With TASK, we obtain for an N vacancy near the interface of Si3N4 on GaN(1-100) (1.6 Å into the GaN from interface 2, at a site bonded to 4 Ga) (remark: one site in one model; shallow levels aren't counted) a stable charge state at the VBM of GaN of 3 e and an equilibrium charge state with EF at the conduction band edge of GaN of -1 e.